DFT results

- Y2PdAg in Fm-3m: HSE06 hybrid DFT formation energy -0.67 eV per atom
- TiV2Sb in P42/mmc: BEEF-vdW formation energy -0.22 eV per atom